compound & space group & case & method & result & experiment \\
\hline
BeI₂ & Pna2₁, orthorhombic & - & r²SCAN & ΔH_f -0.65 eV per atom & BeI2 (phase not stated): formation enthalpy = -192.5 kJ/mol (298.15 K) \\
Bi₂Pd₂ScLa & R3m, rhombohedral & temperature: 300, bands: hse06, doping: 20 & Boltzmann transport at a constant relaxation time (r²SCAN's bands fitted to HSE06's, with spin-orbit coupling) & Seebeck coefficient at 300 K and a hole concentration of 10²⁰ cm⁻³ in the constant relaxation time approximation 63 μV K⁻¹; hole conductivity effective mass m*_c (p = 10²⁰ cm⁻³, T = 300 K) 0.33 mₑ; N_v*K* for holes (p = 10²⁰ cm⁻³, T = 300 K) 1.7; peak thermoelectric power factor (PF) for holes at 300 K with a constant relaxation time of 10 fs 4.3 μW/(cm K²); best-axis power factor S²σ at optimal hole doping at 300 K for a relaxation time of 10 fs 4.9 μW/(cm K²); ratio of the maximum p-type power factor along the best axis to the worst-axis power factor at the same carrier concentration and 300 K 1.2 & - \\
OsRe₂Mo & Pmm2, orthorhombic & - & time-dependent r²SCAN & main EELS peak energy (TDDFT) 28.1 eV & - \\
Nb₄Ba₂NaO₁₂ & P4/mmm, tetragonal & - & r²SCAN & ΔH_f -3.00 eV per atom & - \\
Ag3NSeO3 & R3c & - & r²SCAN & LTC in the direction of easiest heat flow at 300 K from the phonon Boltzmann equation at the r2SCAN level 0.91 W m-1 K-1; mean κ_lat at 300 K with no phonon–isotope scattering (r2SCAN phonon BTE) 0.86 W m-1 K-1; four-phonon scattering rate of heat-carrying phonons normalized to their total rate at 300 K (Boltzmann equation, r2SCAN functional) 26.0 %; phonon mean free path at 50% cumulative lattice thermal conductivity at 300 K (BTE, r2SCAN) 3.2 nm; κ_ph,a (300 K, r2SCAN BTE) 0.83 W m-1 K-1; lattice thermal conductivity along the b axis at 300 K (BTE, r2SCAN) 0.83 W m-1 K-1 & - \\
Ti₃Ni₅O₁₂ & R3, rhombohedral & - & r²SCANh & ΔH_f -2.24 eV per atom & - \\
BiTeI & F-43m, cubic & - & r²SCAN+rVV10 & magnetic moment 0.00 μ_B/atom & - \\
BePdSi & P4/nmm, tetragonal & - & LDA & volume per atom 12.2 A^3/atom & - \\